Calculated properties

[DFT (r2SCAN)] PrSi (space group Pnma): wavelength of the dip in reflectivity = 420 nm, dip reflectance = 43 %
[DFT (r2SCAN)] Zr3ZnC (space group Cmcm): wavelength of the dip in reflectivity = 460 nm, dip reflectance = 36 %
[DFT (r2SCAN)] TiPd4Al (space group C2/m): wavelength of the dip in reflectivity = 550 nm, dip reflectance = 51 %
[DFT (r2SCAN)] Mg3PdIn3Ge2 (space group P-62m): wavelength of the dip in reflectivity = 530 nm, dip reflectance = 59 %
[DFT (r2SCAN)] Y2HfN3 (space group I4/mmm): wavelength of the dip in reflectivity = 570 nm, dip reflectance = 2 %
[r2SCAN+rVV10] La4PTe3 (space group I4/mmm): wavelength of the dip in reflectivity = 710 nm, dip reflectance = 11 %
[DFT (r2SCAN)] Sc2ZnAs (space group Amm2): wavelength of the dip in reflectivity = 630 nm, dip reflectance = 33 %
[DFT (r2SCAN)] Ag4AuZn8 (space group Pmm2): wavelength of the dip in reflectivity = 660 nm, dip reflectance = 72 %
[DFT (r2SCAN)] Mg4PdSn3 (space group P4/mmm): wavelength of the dip in reflectivity = 420 nm, dip reflectance = 59 %
[DFT (r2SCAN)] La2PtCu (space group Pmc2_1): wavelength of the dip in reflectivity = 440 nm, dip reflectance = 39 %
[DFT (r2SCAN)] Ca2Mg2In2N (space group I4_1/amd): wavelength of the dip in reflectivity = 520 nm, dip reflectance = 52 %
[DFT (r2SCAN)] Ca4YZn5 (space group P4/mmm): wavelength of the dip in reflectivity = 580 nm, dip reflectance = 44 %
[r2SCAN+rVV10] SnTe2 (space group P2_1/m): wavelength of the dip in reflectivity = 400 nm, dip reflectance = 53 %
[DFT (r2SCAN)] LaGe3 (space group P6_3/mmc): wavelength of the dip in reflectivity = 400 nm, dip reflectance = 57 %
[DFT (r2SCAN)] Sc3Au4In (space group P4/mmm): wavelength of the dip in reflectivity = 460 nm, dip reflectance = 39 %
[DFT (r2SCAN)] Sc2AuAl2 (space group P4/mbm): wavelength of the dip in reflectivity = 610 nm, dip reflectance = 46 %
[DFT (r2SCAN)] Sc6MgBi2 (space group P-62m): wavelength of the dip in reflectivity = 520 nm, dip reflectance = 38 %
[DFT (r2SCAN)] TmAgSn (space group P-62m): wavelength of the dip in reflectivity = 630 nm, dip reflectance = 48 %
[DFT (r2SCAN)] Mn2Co4GaAl (space group P4/mmm): wavelength of the dip in reflectivity = 720 nm, dip reflectance = 43 %
[DFT (r2SCAN)] ordered Mg0.2Zn0.8Cu (space group P4/mmm): wavelength of the dip in reflectivity = 530 nm, dip reflectance = 47 %
[DFT (r2SCAN)] AcRuOsSi2 (space group I-4m2): wavelength of the dip in reflectivity = 400 nm, dip reflectance = 35 %
[DFT (r2SCAN)] LiY2Os (space group Fm-3m): wavelength of the dip in reflectivity = 390 nm, dip reflectance = 29 %
[r2SCAN+rVV10] CuAsS (space group R-3m): wavelength of the dip in reflectivity = 620 nm, dip reflectance = 16 %
[DFT (r2SCAN)] MgZn2Al6 (space group C2/m): wavelength of the dip in reflectivity = 700 nm, dip reflectance = 80 %
[DFT (r2SCAN)] Sc4Ru2Sn5 (space group P2/m): wavelength of the dip in reflectivity = 460 nm, dip reflectance = 54 %
[DFT (r2SCAN)] Th3Al2 (space group P4/mbm): wavelength of the dip in reflectivity = 580 nm, dip reflectance = 67 %
[DFT (r2SCAN)] Cu4AgSb (space group F-43m): wavelength of the dip in reflectivity = 450 nm, dip reflectance = 53 %
[DFT (r2SCAN)] WRu2Ir (space group Amm2): wavelength of the dip in reflectivity = 690 nm, dip reflectance = 59 %
[DFT (r2SCAN)] La3Si2O (space group C2/c): wavelength of the dip in reflectivity = 680 nm, dip reflectance = 40 %
[DFT (r2SCAN)] CsC8 (space group P6/mmm): wavelength of the dip in reflectivity = 480 nm, dip reflectance = 3 %
[DFT (r2SCAN)] NbMoSi (space group Pnma): wavelength of the dip in reflectivity = 410 nm, dip reflectance = 49 %
[DFT (r2SCAN)] Sc5Co4In (space group P4/mmm): wavelength of the dip in reflectivity = 620 nm, dip reflectance = 44 %